Simulation summary

Crystal & Space group & System & Theory & Result & experiment \\
\hline
orthorhombic Bi2O3 & Cmc2_1 & - & r2SCAN+rVV10 & volumetric mass density 8.96 g cm⁻³; energy relative to the most stable decomposition products 109 meV per atom; cohesive energy of the solid 3.96 eV per atom & Bi2O3 (P21/c): cohesive energy 3.61 eV per atom (heats of formation); Bi2O3 (monoclinic, P21/c): density 9200 kg/m³ \\
tetragonal Pb3O2S & I4/mmm & - & r2SCAN meta-GGA & volumetric mass density 6.07 g cm⁻³; energy relative to the most stable decomposition products 185 meV per atom; cohesive energy of the solid 3.72 eV per atom & - \\
Mn2FeSbO6 & R3 & - & DFT (PBE) & volumetric mass density 5.58 g cm⁻³; energy relative to the most stable decomposition products 115 meV per atom; cohesive energy of the solid 4.77 eV per atom & Mn2FeSbO6 (ilmenite type, R-3): density 5.63 g/cm³ \\
orthorhombic Rb2As3 & Fmmm & - & r2SCAN+rVV10 & volumetric mass density 3.81 g cm⁻³; energy relative to the most stable decomposition products -23 meV per atom; cohesive energy of the solid 2.71 eV per atom & - \\
monoclinic Li7CuO2(O2)4 & C2/m & - & DFT (PBE) & volumetric mass density 2.78 g cm⁻³; energy relative to the most stable decomposition products 44 meV per atom; cohesive energy of the solid 3.72 eV per atom; electronic density of states at the Fermi level N(EF) 0.14 per eV per atom & - \\
monoclinic Rb5Pd2Cl9 & C2/m & - & r2SCAN+rVV10 & volumetric mass density 3.45 g cm⁻³; energy relative to the most stable decomposition products 23 meV per atom; cohesive energy of the solid 3.27 eV per atom & - \\
tetragonal MnHgSn & P4/nmm & - & r2SCAN meta-GGA & volumetric mass density 9.51 g cm⁻³; cohesive energy of the solid 2.27 eV per atom; electronic density of states at the Fermi level N(EF) 0.367 per eV per atom & - \\
NaOH & Pbcm & - & r2SCAN+D3 & volumetric mass density 2.40 g cm⁻³; energy relative to the most stable decomposition products -146 meV per atom & NaOH (Cmcm): density 2.03 g/cm³ \\
triclinic Ge2O3(OH)Cl & P1 & - & r2SCAN+D4 & volumetric mass density 2.96 g cm⁻³; energy relative to the most stable decomposition products 115 meV per atom & - \\
tetragonal CsLiMnTe2 & I-4m2 & - & r2SCAN meta-GGA & volumetric mass density 4.56 g cm⁻³; cohesive energy of the solid 3.11 eV per atom & - \\
orthorhombic RbMo2O6 & Cmmm & - & r2SCAN meta-GGA & volumetric mass density 4.74 g cm⁻³; energy relative to the most stable decomposition products 27 meV per atom; cohesive energy of the solid 5.39 eV per atom; electronic density of states at the Fermi level N(EF) 0.14 per eV per atom & - \\
trigonal LaGeTaO6 & P312 & - & DFT (PBE) & volumetric mass density 6.64 g cm⁻³; energy relative to the most stable decomposition products 21 meV per atom; cohesive energy of the solid 6.54 eV per atom & - \\
monoclinic RaFeO3 & C2/c & - & r2SCAN+U & volumetric mass density 7.32 g cm⁻³ & - \\
rhombohedral Li2V5F12 & R-3 & - & r2SCAN+rVV10 & volumetric mass density 3.88 g cm⁻³; energy relative to the most stable decomposition products 23 meV per atom; cohesive energy of the solid 5.09 eV per atom & - \\
monoclinic CuAu3S2 & C2/m & - & r2SCAN meta-GGA & volumetric mass density 8.53 g cm⁻³; cohesive energy of the solid 3.47 eV per atom & - \\
PrIrCuGe2 & P4/nmm & - & DFT (PBE) & volumetric mass density 9.59 g cm⁻³; electronic density of states at the Fermi level N(EF) 0.48 per eV per atom & - \\
hexagonal K3MnO3I & P6_3/m & - & r2SCAN meta-GGA & volumetric mass density 3.02 g cm⁻³; energy relative to the most stable decomposition products -12 meV per atom; cohesive energy of the solid 3.83 eV per atom & - \\
hexagonal Sc2Co3In & P6_3/mmc & - & r2SCAN meta-GGA & volumetric mass density 6.63 g cm⁻³; energy relative to the most stable decomposition products 67 meV per atom; cohesive energy of the solid 4.36 eV per atom; electronic density of states at the Fermi level N(EF) 0.50 per eV per atom & - \\
rhombohedral UB2C & R-3m & - & DFT (PBE) & volumetric mass density 10.25 g cm⁻³; energy relative to the most stable decomposition products 53 meV per atom; cohesive energy of the solid 7.04 eV per atom; electronic density of states at the Fermi level N(EF) 0.63 per eV per atom & - \\
triclinic PdSe2I2Br4 & P-1 & - & r2SCAN+rVV10 & volumetric mass density 4.79 g cm⁻³; energy relative to the most stable decomposition products 25 meV per atom; cohesive energy of the solid 2.26 eV per atom & - \\
Rb3TaTe5 & P-62m & - & r2SCAN+rVV10 & volumetric mass density 5.50 g cm⁻³; cohesive energy of the solid 3.44 eV per atom; electronic density of states at the Fermi level N(EF) 0.459 per eV per atom & - \\
YbMgSc4O8 & F-43m & - & DFT (PBE) & volumetric mass density 4.64 g cm⁻³; energy relative to the most stable decomposition products 18 meV per atom; cohesive energy of the solid 6.49 eV per atom & - \\
orthorhombic KAs2Te & Pnma & without spin polarization & r2SCAN+rVV10 & volumetric mass density 4.07 g cm⁻³; cohesive energy of the solid 2.90 eV per atom & - \\
TlMnF4 & C2/c & - & DFT (PBE) & volumetric mass density 5.59 g cm⁻³; energy relative to the most stable decomposition products -31 meV per atom; cohesive energy of the solid 4.04 eV per atom & - \\